Q: What does PBEsol0 give for HfAuGa (space group F-43m) (+3% biaxial strain in the (001) plane)?
A: The calculated Eg is 1.19 eV.